First-principles data

| Compound | Symmetry | Case | Theory | Remark | Principal ¹¹⁵In hyperfine coupling constant of smallest magnitude [MHz] | ¹¹⁵In A-tensor principal component (middle in magnitude) [MHz] | ¹¹⁵In hyperfine A-tensor eigenvalue with the largest absolute value [MHz] |
|---|---|---|---|---|---|---|---|
| bixbyite In2O3 | Ia-3 | Se on O's site, charge +1, spin 1/2, about C1 symmetry, nucleus: In with 6 O at 2.12 to 2.25 Å, 3.51 Å from the atom with the most spin | HSE06 | this charge is never the stable one; the isotropic part lacks core polarization | -52.0 | -52.6 | -55.8 |